Computed values

A C atom (bonded to O and Co, and to N of the surface; one of 2 alike) of intact adsorbed CoCp(CO)2 on bare β-Si3N4(0001) (coverage 0.67 per nm²) was studied in r2SCAN ΔSCF on r2SCAN+rVV10 geometries (remark: not checked against measurements; the surface is metastable, as it has a lower form; less sure, as electrons probably drifted into a level that the hole pulls down), where its core-level C 1s binding-energy shift (relative to C bonded to O and Co in gaseous CoCp(CO)2) equals -0.10 eV and its final-state (screening) part of the C 1s shift (relative to C bonded to O and Co in gaseous CoCp(CO)2) equals -1.77 eV.
A C atom (bonded to 3 Si at 1.85 to 1.86 Å and 1 Sb at 2.16 Å; bonded to the added Sb; 1.4 Å into the 4H-SiC from the interface at the Si face (0001) of 4H-SiC) at a Si dangling bond (backed by three C) with Sb in place of the Si (charge 0; 0.3 Å into the 4H-SiC from the interface at the Si face (0001) of 4H-SiC) in a stack of SiO2 on the polar faces of 4H-SiC was studied in HSE06 ΔSCF (remark: atoms' shifts narrowly missed their lab check; one small model of the interface), where its core-level C 1s binding-energy shift (relative to the mean line inside the 4H-SiC without the defect) equals -0.17 eV.
Within PBEsol ΔSCF on r2SCAN+rVV10 geometries, a C atom (in C4H10N; bonded to 2 H, N and C; one of 2 alike) of the adsorbed product of the step SiH2(NEt2)2 → SiH2(NEt2)* + NEt2* on adsorbate-free Ge(100) with buckled Ge-Ge dimers in a p(2×2) arrangement (areal coverage of 0.78 per square nanometer) (remark: not checked against measurements; the product may have lower forms) is found to have a core-level C 1s binding-energy shift (relative to C bonded to 2 H, N and C in gaseous SiH2(NEt2)2) of -1.05 eV.
A C atom (bonded to 3 H and N; one of 2 alike) of intact adsorbed SiH3(NMe2) on H-covered Ru(0001) (θ = 1 ML, fcc sites) (areal coverage of 0.99 per square nanometer) was studied in PBEsol ΔSCF on r2SCAN+rVV10 geometries (remark: not checked against measurements), where its core-level C 1s binding-energy shift (relative to C bonded to 3 H and N in gaseous SiH3(NMe2), after adding the adsorbate-free surface's work function) equals -0.90 eV.
Within PBEsol ΔSCF on r2SCAN+rVV10 geometries, a C atom (bonded to 3 H and C; one of 2 alike) of intact adsorbed acetylacetone (enol) on distorted cubic TaN(100) without adsorbates (areal coverage of 0.65 per square nanometer) (remark: not checked against measurements; the thin slab distorts; the surface is metastable, as it has a lower form; the slab is probably too thin, so it may be 0.4 eV off; at best metastable, as a reacted form is lower) is found to have a core-level C 1s binding-energy shift (relative to C bonded to 3 H and C in gaseous Hacac, a mean over 2 such atoms, after adding the adsorbate-free surface's work function) of -2.34 eV.
Within r2SCAN ΔSCF on r2SCAN+rVV10 geometries, a C atom (in C5H2F5O2; bonded to O and 2 C, and to N of the surface) of reacted hexafluoroacetylacetone (enol) (split into C5H2F5O2 (on Al and N) and F (on Al)) on clean AlN(10-10) (areal coverage of 1.08 per square nanometer) (remark: not checked against measurements; other products may be lower) is found to have a core-level C 1s binding-energy shift (relative to C bonded to O and 2 C in gaseous Hhfac, 1.31, 1.36 and 1.52 Å from its heavy neighbours) of -1.32 eV, an initial-state part of the C 1s shift (relative to C bonded to O and 2 C in gaseous Hhfac, 1.31, 1.36 and 1.52 Å from its heavy neighbours) of 0.18 eV and a final-state (screening) part of the C 1s shift (relative to C bonded to O and 2 C in gaseous Hhfac, 1.31, 1.36 and 1.52 Å from its heavy neighbours) of -1.50 eV.
Within r2SCAN ΔSCF on r2SCAN+rVV10 geometries, a C atom (bonded to 3 H and N; one of 4 alike) of intact adsorbed SiH2(NMe2)2 on pristine molybdenum (110) substrate (areal coverage of 0.89 per square nanometer) (remark: not checked against measurements) is found to have a core-level C 1s binding-energy shift (relative to C bonded to 3 H and N in gaseous SiH2(NMe2)2, after adding the adsorbate-free surface's work function) of -0.81 eV, an initial-state part of the C 1s shift (relative to C bonded to 3 H and N in gaseous SiH2(NMe2)2, after adding the adsorbate-free surface's work function) of 0.95 eV and a final-state (screening) part of the C 1s shift (relative to C bonded to 3 H and N in gaseous SiH2(NMe2)2, after adding the adsorbate-free surface's work function) of -1.76 eV.
A C atom (bonded to H, 2 C and Mo; C-C 1.45 to 1.48 Å, C-Mo 2.27 Å) of intact adsorbed Mo(C6H6)2 on pristine tungsten (110) substrate (areal coverage of 0.88 per square nanometer) was studied in PBEsol ΔSCF on r2SCAN+rVV10 geometries (remark: not checked against measurements; partly dissociated, with a bond stretched by over 18%), where its core-level C 1s binding-energy shift (relative to C bonded to H, 2 C and Mo in gaseous Mo(C6H6)2, after adding the adsorbate-free surface's work function) equals -1.30 eV.